SnCeS4 (space group P4/mmm, no. 123) | RPA@r²SCAN (remark: doubtful: the cell and its end members may not have kept one structure) | mixing energy relative to CeS2 and SnS2 in the Fm-3m structure: 44.92 meV/atom